| Crystal | System | Method | Remark | Log10 of the equilibrium fractional coverage by the intact molecule, ignoring reactions (400 °C) |
|---|---|---|---|---|
| methylated amorphous SiO2 with 2.8 Si-CH3/nm² and 1.4 OH/nm² (model of SiOCH) | Si2Cl6 adsorbed on a full inhibitor layer of (dimethylamino)trimethylsilane (bound by SiMe3(NMe2) + H* → SiC3H9* + C2H7N; 0.7 per nm²), 1.45 nm² slab cell, gas phase at 10 Pa | transition-state theory on r²SCAN+rVV10 | not checked against measurements; one patch of a glass that a learned potential made; the slab may have a lower form; with estimated vibrations | -10.1 |